Calculated properties

Formula, System, Theory, Remark, "C 1s binding energy (referenced to the vacuum level of the adsorbate-free surface, calibrated to one measured line) [eV]"
α-cristobalite SiO2(101) with 4.9 single silanols per nm², "C atom (in C9H24HfN3; bonded to 3 H and N; one of 3 alike) of the adsorbed product of the step O-H* + Hf(NEtMe)4 → O-Hf(NEtMe)3* + HNEtMe, coverage 0.61 per nm²", HSE06 ΔSCF on r2SCAN+rVV10 geometries, "its lab check passed, but had no case like this; the product may have lower forms", 290.58